First-principles data

Crystal, Space group, Theory, Compression modulus [GPa]
CuPS, P6₁, r²SCAN+rVV10, 94